Computed values

In3GaP4 (#115) by the study of doping limits (r²SCAN+rVV10, against HSE06's band edges) → Fermi-level limit for hole doping, measured upward from the top of the valence band -0.49 eV, n-type doping limit below the CBM -0.53 eV
Li2Ga2W3TeO16 (P2) by DD-r²SCANH with spin-orbit coupling → computed bandgap 5.3 eV
Zr30In5CBi18 (#162) by DFT-r2SCAN → mean atomic volume 23 A^3/atom
Ni3P-type Ta3Ge by DFT-r2SCAN → ΔEf -0.3 eV atom⁻¹
nickel beryllide (NiBe) (#221), (210) surface by DFT-r2SCAN → surface energy per unit area 2.8 J/m2
Co6GeSi (I41/amd) by DFT-r2SCAN → calculated density 8.58 g/cm3, energy relative to the most stable decomposition products 18 meV per atom, cohesive energy (E_coh) 4.74 eV atom⁻¹, DOS at the Fermi level 0.60 per eV per atom
C11b molybdenum digermanide by DFT-r2SCAN → rms Fermi velocity 5.14 10⁵ m/s, plasma energy along the a direction 2.01 eV, plasma energy along the b direction 2.01 eV, unscreened plasma frequency along c 2.57 eV
Na3SbBr6 (#14) by r²SCAN+rVV10 → mean atomic volume 29 A^3/atom
Cs7AsTe2 (#11), start: r²SCAN by GW (G₀W₀@r²SCAN) → computed bandgap 1.3 eV
(02-21)-oriented BaPd7ClF15 surface (#146) by DFT-r2SCAN (remark: may be polar) → surface energy per unit area 0.6 J/m2
silver antimony sulfide (AgSbS2) (#62), (100) surface by r²SCAN+rVV10 → ionization potential (IP) 6.0 eV
GaAl3Te4 (R-3m) by HSE06+D3 → ΔEf -0.4 eV atom⁻¹